Computed values

Calculations on Ge₃Pb (P4̄m2, No. 115) with HSE06 (remark: doubtful: it includes the strain energy of another functional's geometry) yield a formation energy from the elements of 0.19 eV/atom.

With PBEsol, we obtain for Au₄SbSr (F4̄3m, No. 216) a Drude plasma energy ħω_p averaged over directions of 3.542 eV, a product of resistivity and electron mean free path, averaged over directions of 22.12 10⁻¹⁶ Ω m², a ν_VRH of 0.386, a longitudinal wave speed cL in a polycrystal of 3.266 km s⁻¹, a speed of sound (shear waves, polycrystal) of 1.408 km s⁻¹ and a Debye temperature from elastic constants of 171.7 K.

Calculations on TiNb2Cr (P4/mmm) with MACE-MPA-0 (machine-learned potential) yield a formation energy from the elements of 0.07 eV/atom.

With N12, we obtain for Au₃CuI₄ (P4̄3m, No. 215) a formation energy from the elements of 0.02 eV/atom.

Calculations on AlAsB₂P₂ (Imm2, No. 44) ((100)-plane biaxial strain: +1%) with HSE06 yield a calculated E_gap of 0.86 eV.

With PBEsol, we obtain for LuO₃ (Cmcm, No. 63) ((001)-plane biaxial strain: +2%) a volume per atom of 11.3 Å³/atom.

With PBEsol, we obtain for As₃CuTi₂ (P4̄m2, No. 115) a DOS within ~0.2 eV of EF of 0.549 states/eV per atom.

With PBEsol, we obtain for Al5P2AsBi2 (I-4m2) a GH of 32.08 GPa, a Hill Young's modulus EH of 82.32 GPa, an elastic stiffness c11 of 116.5 GPa, an elastic stiffness c12 of 27.38 GPa and an elastic stiffness c13 of 47.97 GPa.

With LAK, we obtain for InY₂Zn (P4/mmm, No. 123) a DOS within ~0.2 eV of EF of 0.610 states/eV per atom and a Fermi-surface average of vF of 4.012 10⁵ m/s.

With r2SCAN, we obtain for BaPb3Se4 (Cmmm) (on the lattice of BaPb3S4) an average nearest-neighbor distance of 3.014 Å and an average distance from the Se site to its 6 nearest neighbors of 3.046 Å.

Calculations on γ′-tetracobalt nitride (biaxially strained by +3% in the (111) plane, cell otherwise fixed) with r2SCAN yield an average nearest-neighbor distance of 2.041 Å, a min. Co–1NN distance of 1.889 Å and a maximum distance from Co to its first-shell neighbors of 2.698 Å.

Calculations on Ir₃MnV₂ (P4/mmm, No. 123) with AM05 yield a total magnetic moment per atom of 0.46 μB per atom.

With TASK, we obtain for F₆LiRu (R3̄, No. 148) a total magnetic moment per atom of 0.38 μB per atom.

With vdW-DF2, we obtain for AgSbSn (F4̄3m, No. 216) (uniaxial [001] strain of +0.75%) an elastic strain energy of 0.155 meV/atom and a uniaxial stress σ (positive in tension) of 0.273 GPa.

Calculations on AuBaSbSr (F4̄3m, No. 216) with MACE-MPA-0 (machine-learned potential) yield a formation energy from the elements of -0.93 eV/atom.

With r2SCAN, we obtain for Hf3BC3 (P4/mmm) a volume per atom of 11.9 Å³/atom.